Calculations on a Sr₂Nb₂O₇ (010)/InS (010) junction with r²SCAN+rVV10 yield a work of separation (WoS) of 0.585 J/m^2, a shortest interatomic distance across the interface of 2.28 angstrom and an interfacial dipole of -1.92 eV.
With r²SCAN+rVV10 with HSE06 band edges, we obtain for F-43m HoNiSb(110) on I-42d CuInSe2(101) (remark: 4f levels left out) a VBO (HoNiSb relative to CuInSe₂) of 0.787 eV and a CBO (HoNiSb relative to CuInSe₂) of 0.459 eV.
With r²SCAN+rVV10 with HSE06 band edges, we obtain for Au (110) deposited on RbLuS₂ (101̄4), coincidence cell 2 (remark: this method failed a lab check: a barrier's change between two metals on one substrate) an n-type Schottky barrier of 1.17 eV and a p-type Schottky barrier of 2.07 eV.
With r²SCAN+rVV10 with HSE06 band edges, we obtain for Ni₃P (110) deposited on ScPdSb (110) (remark: this method failed a lab check: a barrier's change between two metals on one substrate) an n-type Schottky barrier of 0.474 eV and a p-type Schottky barrier of -0.0739 eV.
Calculations on a ZrS₂ (0001)/CaTe (100) junction, coincidence cell 2 with r²SCAN+rVV10 yield a work of separation (WoS) of 0.329 J/m^2, a shortest interatomic distance across the interface of 3.17 angstrom and an interfacial dipole of 0.735 eV.
Calculations on Pm-3m TiRe(110) on Cmcm BaPdS2(110) with r²SCAN+rVV10 (remark: this method failed a lab check: work of separation) yield a work of separation (WoS) of 2.82 J/m^2.
With r²SCAN+rVV10, we obtain for the NiSi₂ (111)–ML WSSe (Se side down) interface an unrelaxed separation energy per unit area of 0.366 J/m^2, a sheet-to-surface distance of 3.25 angstrom, a WF of the contact of 4.55 eV and a change in E_vac after adding the 2D layer of 0.528 eV.
With r²SCAN+rVV10, we obtain for a c-BN (110)/Sb₂S₃ (100) junction a work of separation (WoS) of 0.394 J/m^2, a shortest interatomic distance across the interface of 2.07 angstrom and an interfacial dipole of 0.758 eV.
Calculations on a hexagonal MoTe₂ (0001)/Nb₂O₅ (001) junction with r²SCAN+rVV10 yield a work of separation (WoS) of 0.256 J/m^2, a shortest interatomic distance across the interface of 3.11 angstrom and an interfacial dipole of -0.335 eV.
With r²SCAN+rVV10 with HSE06 band edges, we obtain for I-42d CaGeN2(110) on P21/m ZrSe3(001) a VBO (CaGeN₂ relative to ZrSe₃) of 0.255 eV and a CBO (CaGeN₂ relative to ZrSe₃) of 3.32 eV.
Calculations on a NdScO₃ (100)/SnO₂ (100) junction, coincidence cell 2 with r²SCAN+rVV10 yield a work of separation (WoS) of 2.30 J/m^2, a shortest interatomic distance across the interface of 2.01 angstrom and an interfacial dipole of -1.48 eV.
Calculations on a TaW gate electrode on a-HfO₂ with r²SCAN with HSE06 band edges (remark: a learned potential made the glass; doubtful) yield a p-type Schottky barrier of 4.04 eV.
Calculations on R-3m RbLaO2(0001) on Fm-3m CaF2(111) with r²SCAN+rVV10 with HSE06 band edges yield a VBO (RbLaO₂ relative to CaF₂) of 7.05 eV and a CBO (RbLaO₂ relative to CaF₂) of 2.30 eV.
With r²SCAN+rVV10 with HSE06 band edges, we obtain for the CsAu (110)/Bi₁₂GeO₂₀ (110) heterojunction a VBO (CsAu relative to Bi₁₂GeO₂₀) of 1.38 eV and a CBO (CsAu relative to Bi₁₂GeO₂₀) of -0.922 eV.
Calculations on a LaSb (100)/BaS (100) junction, coincidence cell 2 with r²SCAN+rVV10 yield a shortest interatomic distance across the interface of 3.00 angstrom and an interfacial dipole of 0.810 eV.
Calculations on NiSi₂ (110) deposited on LiI (110) with r²SCAN+rVV10 with HSE06 band edges (remark: this method failed a lab check: a barrier's change between two metals on one substrate) yield an n-type Schottky barrier of 2.77 eV and a p-type Schottky barrier of 2.20 eV.
With r²SCAN+rVV10, we obtain for Fm-3m PrN(100) on Fm-3m MgO(100) a work of separation (WoS) of 0.574 J/m^2, a shortest interatomic distance across the interface of 2.58 angstrom and an interfacial dipole of 0.188 eV.
Calculations on an Al (111)/Li₂ZrF₆ (101̄1) junction, coincidence cell 4 with r²SCAN+rVV10 yield a shortest interatomic distance across the interface of 1.99 angstrom and an interfacial dipole of 0.740 eV.
With r²SCAN+rVV10 with HSE06 band edges, we obtain for the WS₂ (0001)/TlF (001) heterojunction a VBO (WS₂ relative to TlF) of 1.03 eV and a CBO (WS₂ relative to TlF) of -0.961 eV.
With r²SCAN+rVV10 with HSE06 band edges, we obtain for the Ga₃PO₇ (112̄0)/Si (111) heterojunction a VBO (Ga₃PO₇ relative to Si) of -3.22 eV and a CBO (Ga₃PO₇ relative to Si) of 1.13 eV.
Calculations on Ag (001) on W₂C (101) (ζ-Fe2N structure) with r²SCAN+rVV10 yield an interfacial cleavage energy of 2.67 J/m^2, a work of adhesion (capped at twice the metal surface energy) of 2.59 J/m^2, a Young's contact angle of 0 degrees and a separation between the metal and substrate slabs of 1.93 angstrom.
Calculations on 1L-Ca(OH)₂/1L-arsenene with r²SCAN+rVV10 with HSE06 band edges (remark: this method failed a lab check: barrier for holes) yield a VBO (arsenene relative to Ca(OH)₂) of 0.525 eV.
With r²SCAN+rVV10, we obtain for a BaS (100)/TlInS₂ (0001) junction a work of separation (WoS) of 0.246 J/m^2, a shortest interatomic distance across the interface of 3.44 angstrom and an interfacial dipole of -0.354 eV.
With r²SCAN+rVV10, we obtain for Pnma NiSi(001) on Pnma Ca2SiO4(100) (remark: this method failed a lab check: work of separation) a work of separation (WoS) of 1.37 J/m^2.
Calculations on a Nb (100)/InGaO₃ (101̄2) junction with r²SCAN+rVV10 (remark: this method failed a lab check: work of separation) yield a work of separation (WoS) of 3.33 J/m^2.
Calculations on a CdSSe (Se content 81.25%)/InPSb (Sb content 25%) heterostructure (substrate: GaSb(110)) with HSE06+SOC yield a VBO (CdS₀.₁₈₇₅Se₀.₈₁₂₅ relative to InP₀.₇₅Sb₀.₂₅) of -0.926 eV, a calculated Eg(CdS₀.₁₈₇₅Se₀.₈₁₂₅) of 1.44 eV and a calculated Eg(InP₀.₇₅Sb₀.₂₅) of 0.547 eV.
Calculations on Mo₃Si deposited on Si (111) with r²SCAN with HSE06 band edges yield an n-type Schottky barrier of 0.625 eV and a p-type Schottky barrier of 0.494 eV.
With r²SCAN+rVV10, we obtain for a CoSi (111)/AlN (0001)A junction (remark: this method failed a lab check: work of separation) a work of separation (WoS) of 4.25 J/m^2.
With r²SCAN+rVV10, we obtain for a Li (110)/CrSb (101̄0) junction a work of separation (WoS) of 2.18 J/m^2, a shortest interatomic distance across the interface of 2.73 angstrom and a ΔΦ (Li relative to CrSb) of -1.76 eV.
With r²SCAN+rVV10 with HSE06 band edges, we obtain for P-3m1 Sb2Te(0001) on R3m MoS2(0001) (remark: this method failed a lab check: a barrier's change between two metals on one substrate) an n-type Schottky barrier of 0.303 eV and a p-type Schottky barrier of 1.11 eV.
With r²SCAN+rVV10, we obtain for P-3m1 Er2O2Se(0001) on R-3m RbTbSe2(0001) a work of separation (WoS) of 0.182 J/m^2, a shortest interatomic distance across the interface of 2.97 angstrom and an interfacial dipole of 0.438 eV.
Calculations on Cmcm TiSi2(010) on Fm-3m TiC(100) with r²SCAN+rVV10 yield a work of separation (WoS) of 2.71 J/m^2, a shortest interatomic distance across the interface of 1.85 angstrom and a ΔΦ (TiSi₂ relative to TiC) of -0.0185 eV.